Simulation summary

bare Ir(111), Cl atom (in Cl3OW; bonded to W) of reacted WOCl4 (split into Cl3OW (on Ir) and Cl (on Ir)), coverage 0.98 per nm²
functional: r2SCAN ΔSCF on r2SCAN+rVV10 geometries
remark: not checked against measurements; other products may be lower; a charge-transfer final state, so the main line may lie higher
BE(Cl 2p3/2) + Φ(adsorbate-free surface) − BE(Cl 2p3/2, Cl bonded to W in WOCl4 gas): -2.03 eV
Cl 2p3/2 final-state shift (screening part only) vs. W-bonded Cl in WOCl4(g), after adding the adsorbate-free surface work function: -1.98 eV

wurtzite GaN (P6_3mc), Sn-for-Ga substitution
functional: HSE06 hybrid DFT
remark: this method missed its lab check
upper limit of the stable charge-state range: 1 e
lowest value of q among the stable charge states: 0.00 e

the reaction SiI3CH3* → SiI2CH3* + I* on Si-terminated TiSi(210) (axes b < c < a)
functional: RPBE//rev-vdW-DF2
remark: not checked against measurements; an adsorbate has partly split
ΔrE for separately adsorbed species: -0.82 eV

clean C54 TiSi2(001) surface, I atom (bonded to Ti of the surface; one of 2 alike) of reacted SiH2I2 (split into SiH2 (on Si and Ti) and 2 × I (on Ti)), at a coverage of 0.64/nm²
functional: r2SCAN on r2SCAN+rVV10 geometries
remark: the thin slab distorts; the surface is metastable, as it has a lower form; other products may be lower
Bader charge on I in the ground state: -0.54 e
Bader charge of I with the core hole (hole charge included): 0.01 e
increase in the adsorbate's Bader electron population with the core hole (an overestimate of the charge transfer): 0.56